First-principles data

[HSE06 (partly with r2SCAN force constants) + T-matrix and Boltzmann transport] 4H-SiC [P63mc], Zr_C, 4H structure, Zr displaced from the quasi-cubic C site on relaxation, defect charge +1, 1 unpaired spin, no electron-phonon scattering, defect density 1e20 cm^-3, orientationally averaged (remark: the same calculation in r2SCAN missed its lab check on dopants that give free carriers; leaves out scattering by the defect's spin or reorientation; from a small supercell, whose images affect the defect strongly): lattice thermal conductivity at 300 K (with only the defect's mass change) = 186 W/(m K)
[r2SCAN + T-matrix and Boltzmann transport] cubic diamond (C), Zn_i, defect charge -1, spin moment 1 μB, phonon-electron scattering not included (remark: this method missed its lab check on dopants that give free carriers; leaves out scattering by the defect's spin or reorientation): lattice thermal conductivity at 300 K (1e17 defects/cm³) = 2310 W/(m K), lattice thermal conductivity at 300 K (1e18 defects/cm³) = 2110 W/(m K), lattice thermal conductivity at 300 K (1e19 defects/cm³) = 1350 W/(m K), lattice thermal conductivity at 300 K (1e20 defects/cm³) = 453 W/(m K)
[PBEsol (partly with r2SCAN force constants) + T-matrix and Boltzmann transport] diamond-cubic Ge [Fd-3m], F_i, -1 charge state, excluding phonon scattering by free carriers (remark: the same calculation in r2SCAN missed its lab check on dopants that give free carriers; the host's gap nearly or wholly closes in this functional): lattice thermal conductivity at 300 K (1e17 defects/cm³) = 49.9 W/(m K), lattice thermal conductivity at 300 K (1e18 defects/cm³) = 49.7 W/(m K), lattice thermal conductivity at 300 K (1e19 defects/cm³) = 48.2 W/(m K), lattice thermal conductivity at 300 K (1e20 defects/cm³) = 41.0 W/(m K), lattice thermal conductivity at 300 K (1e21 defects/cm³) = 26.3 W/(m K)
[PBEsol (partly with r2SCAN force constants) + T-matrix and Boltzmann transport] 2H-AlN, Se_N, q = +1, defect density 1×10²⁰ cm⁻³, without phonon-carrier scattering, orientational average (remark: the same calculation in r2SCAN missed its lab check on dopants that give free carriers): lattice thermal conductivity at 300 K (with only the defect's mass change) = 147 W/(m K)
[PBEsol (partly with r2SCAN force constants) + T-matrix and Boltzmann transport] zinc-blende Ge0.5Si0.5 [F-43m], Zr_Ge, ordered structure, neutral charge state, off-center Zr, defect concentration 1×10²⁰ cm⁻³ (remark: the same calculation in r2SCAN missed its lab check; from a small supercell, whose images affect the defect strongly; the real, disordered material conducts heat much less well): lattice thermal conductivity at 300 K (with only the defect's mass change) = 99.4 W/(m K), lattice thermal conductivity at 300 K (with only the defect's force-constant change) = 39.7 W/(m K)
[PBEsol (partly with r2SCAN force constants) + T-matrix and Boltzmann transport] sapphire (Al2O3), Na_Al, defect charge -2, concentration 1e20 cm⁻³, carrier-phonon scattering not included (remark: the same calculation in r2SCAN missed its lab check on dopants that give free carriers; the defect's scattering is probably a little low): lattice thermal conductivity at 300 K (perpendicular to c) = 31.3 W/(m K), lattice thermal conductivity at 300 K (along c) = 31.5 W/(m K)
[HSE06 (partly with r2SCAN force constants) + T-matrix and Boltzmann transport] c-BAs, F_As, q = +1, spin 1/2, with off-center relaxation of F, defects at 1×10²⁶ m⁻³, phonon-electron scattering omitted (remark: the same calculation in r2SCAN missed its lab check on dopants that give free carriers; leaves out scattering by the defect's spin or reorientation; from a small supercell, whose images affect the defect strongly): lattice thermal conductivity at 300 K (free paths limited by boundaries to 20 nm) = 15.5 W/(m K), lattice thermal conductivity at 300 K (free paths limited by boundaries to 100 nm) = 31.3 W/(m K), lattice thermal conductivity at 300 K (free paths limited by boundaries to 1000 nm) = 48.6 W/(m K)
[HSE06 (partly with r2SCAN force constants) + T-matrix and Boltzmann transport] α-Ga2O3 [R-3c], Ta_Ga, defect charge +2, concentration 1e20 cm⁻³, carrier-phonon scattering not included (remark: the same calculation in r2SCAN missed its lab check on dopants that give free carriers; the defect's scattering is probably a little low): lattice thermal conductivity at 300 K (perpendicular to c) = 11.6 W/(m K), lattice thermal conductivity at 300 K (along c) = 13.0 W/(m K)
[HSE06 (partly with r2SCAN force constants) + T-matrix and Boltzmann transport] wurtzite InN [P63mc], Ga_In, charge state 0, orientational average (remark: the same calculation in r2SCAN missed its lab check): lattice thermal conductivity at 300 K (1e17 defects/cm³) = 132 W/(m K), lattice thermal conductivity at 300 K (1e18 defects/cm³) = 131 W/(m K), lattice thermal conductivity at 300 K (1e19 defects/cm³) = 119 W/(m K), lattice thermal conductivity at 300 K (1e20 defects/cm³) = 84.2 W/(m K), lattice thermal conductivity at 300 K (1e21 defects/cm³) = 40.6 W/(m K)
[HSE06 (partly with r2SCAN force constants) + T-matrix and Boltzmann transport] ZB GaAs, N_As, defect conc. 1E20/cm³, charge 0 (remark: the same calculation in r2SCAN missed its lab check): lattice thermal conductivity at 300 K (free paths limited by boundaries to 20 nm) = 5.91 W/(m K), lattice thermal conductivity at 300 K (free paths limited by boundaries to 100 nm) = 12.4 W/(m K), lattice thermal conductivity at 300 K (free paths limited by boundaries to 1000 nm) = 23.4 W/(m K)
[HSE06 (partly with r2SCAN force constants) + T-matrix and Boltzmann transport] zinc-blende AlAs [F-43m], interstitial H, charge +1, no free-carrier scattering (remark: the same calculation in r2SCAN missed its lab check on dopants that give free carriers; the defect's scattering is probably a little low; rough, as an atom is too loosely held to be harmonic): lattice thermal conductivity at 300 K (1e17 defects/cm³) = 99.5 W/(m K), lattice thermal conductivity at 300 K (1e18 defects/cm³) = 95.1 W/(m K), lattice thermal conductivity at 300 K (1e19 defects/cm³) = 73.6 W/(m K), lattice thermal conductivity at 300 K (1e20 defects/cm³) = 33.7 W/(m K), lattice thermal conductivity at 300 K (1e21 defects/cm³) = 10.5 W/(m K)
[PBEsol (partly with r2SCAN force constants) + T-matrix and Boltzmann transport] zinc-blende InP, I_P, +2 charge state, excluding phonon scattering by free carriers (remark: the same calculation in r2SCAN missed its lab check on dopants that give free carriers; the defect's scattering is probably a little low): lattice thermal conductivity at 300 K (1e17 defects/cm³) = 50.5 W/(m K), lattice thermal conductivity at 300 K (1e18 defects/cm³) = 46.0 W/(m K), lattice thermal conductivity at 300 K (1e19 defects/cm³) = 31.9 W/(m K), lattice thermal conductivity at 300 K (1e20 defects/cm³) = 16.4 W/(m K), lattice thermal conductivity at 300 K (1e21 defects/cm³) = 7.08 W/(m K)
[PBEsol (partly with r2SCAN force constants) + T-matrix and Boltzmann transport] monoclinic ZrO2, As_Zr, q = -1, defect density 1×10²⁰ cm⁻³, without phonon-carrier scattering, orientational average (remark: the same calculation in r2SCAN missed its lab check on dopants that give free carriers; the defect's scattering is probably a little low; the host's anharmonic force constants fit less well than usual): lattice thermal conductivity at 300 K (free paths limited by boundaries to 20 nm) = 4.77 W/(m K), lattice thermal conductivity at 300 K (free paths limited by boundaries to 100 nm) = 6.94 W/(m K), lattice thermal conductivity at 300 K (free paths limited by boundaries to 1000 nm) = 9.07 W/(m K)
[HSE06 (partly with r2SCAN force constants) + T-matrix and Boltzmann transport] rhombohedral ZnInGaO4 (zinc indium gallium oxide) [R3m], Nb_Zn, modeled as ordered, 1 x 10^20 defects per cm^3 of charge +3, ignoring phonon scattering by free carriers, mean over all directions (remark: the same calculation in r2SCAN missed its lab check on dopants that give free carriers; the real, disordered material conducts heat much less well): lattice thermal conductivity at 300 K (with only the defect's mass change) = 24.5 W/(m K)
[r2SCAN + T-matrix and Boltzmann transport] wurtzite GaN, Sn_Ga, defect charge +1, concentration 1e20 cm⁻³, carrier-phonon scattering not included (remark: this method missed its lab check on dopants that give free carriers; the defect's scattering is probably a little low): lattice thermal conductivity at 300 K (perpendicular to c) = 161 W/(m K), lattice thermal conductivity at 300 K (along c) = 159 W/(m K)
[PBEsol (partly with r2SCAN force constants) + T-matrix and Boltzmann transport] zincite (ZnO), As_Zn, q = +3, defect density 1×10²⁰ cm⁻³, without phonon-carrier scattering, orientational average (remark: the same calculation in r2SCAN missed its lab check on dopants that give free carriers; the defect's scattering is probably a little low): lattice thermal conductivity at 300 K (with only the defect's force-constant change) = 25.8 W/(m K)
[r2SCAN + T-matrix and Boltzmann transport] bixbyite In2O3 [Ia-3], C_O, defect charge +4, off-center C resembling an interstitial next to a vacancy, scattering by free carriers excluded, 1e20 defects per cm³ (remark: this method missed its lab check on dopants that give free carriers; the defect's scattering is probably a little low; the change in the bonds probably reaches beyond the atoms calculated; rough, as an atom is too loosely held to be harmonic): lattice thermal conductivity at 300 K (with only the defect's force-constant change) = 8.55 W/(m K)
[PBEsol (partly with r2SCAN force constants) + T-matrix and Boltzmann transport] beta-Si3N4, Hf_Si, charge state 0, orientational average (remark: the same calculation in r2SCAN missed its lab check; this method makes the pure crystal's conductivity far too high): lattice thermal conductivity at 300 K (1e17 defects/cm³) = 162 W/(m K), lattice thermal conductivity at 300 K (1e18 defects/cm³) = 152 W/(m K), lattice thermal conductivity at 300 K (1e19 defects/cm³) = 112 W/(m K), lattice thermal conductivity at 300 K (1e20 defects/cm³) = 48.0 W/(m K)
[PBEsol (partly with r2SCAN force constants) + T-matrix and Boltzmann transport] zinc-blende GaP, Cu_Ga, defect charge -2, concentration 1e20 cm⁻³, carrier-phonon scattering not included (remark: the same calculation in r2SCAN missed its lab check on dopants that give free carriers; the defect's scattering is probably a little low; the change in the bonds probably reaches beyond the atoms calculated): lattice thermal conductivity at 300 K (free paths limited by boundaries to 20 nm) = 7.43 W/(m K), lattice thermal conductivity at 300 K (free paths limited by boundaries to 100 nm) = 18.9 W/(m K), lattice thermal conductivity at 300 K (free paths limited by boundaries to 1000 nm) = 45.4 W/(m K)
[HSE06 (partly with r2SCAN force constants) + T-matrix and Boltzmann transport] Si-I, F_Si, charge-neutral, 1 unpaired spin, F relaxed off-center to an interstitial-like position next to a vacancy, 1 × 10²⁰ defects per cm³ (remark: the same calculation in r2SCAN missed its lab check; leaves out scattering by the defect's spin or reorientation; rough, as its spin state depends on the k-points; rough, as an atom is too loosely held to be harmonic): lattice thermal conductivity at 300 K (free paths limited by boundaries to 20 nm) = 11.4 W/(m K), lattice thermal conductivity at 300 K (free paths limited by boundaries to 100 nm) = 18.4 W/(m K), lattice thermal conductivity at 300 K (free paths limited by boundaries to 1000 nm) = 24.7 W/(m K)
[HSE06 (partly with r2SCAN force constants) + T-matrix and Boltzmann transport] cubic MgO (magnesium oxide) [Fm-3m], Cl_O, defect charge +1, concentration 1e20 cm⁻³, carrier-phonon scattering not included (remark: the same calculation in r2SCAN missed its lab check on dopants that give free carriers): lattice thermal conductivity at 300 K (with only the defect's mass change) = 51.5 W/(m K)